Computed values

[PW91] ordered Zn₀.₇₅Hg₀.₂₅Te (Amm2, #38), Imm2 ordering (remark: doubtful: it includes the strain energy of another functional's geometry): formation energy = -0.38 eV/atom
[PBE] B2 BeNi: density of states within about 0.2 eV of the Fermi level = 0.494 states/eV per atom, mean Fermi velocity = 4.460 10⁵ m/s